Simulation summary

w-AlN, silicon substituting for aluminum next to magnesium substituting for aluminum (Si_Al–Mg_Al); HSE06; binding energy of the complex (energy cost of separating the pair) for (Mg_Al–Si_Al)[1+] formed from Mg_Al[0] + Si_Al[1+]: 0.22 eV; binding energy of the complex (energy cost of separating the pair) for (Mg_Al–Si_Al)[0] formed from Mg_Al[1-] + Si_Al[1+]: 0.67 eV
In2O5P (P-1); r2SCAN; energy above the convex hull: 0.0 meV/atom; atomisation energy per atom: 4.90 eV atom⁻¹; ρ_calc: 5.64 g/cm3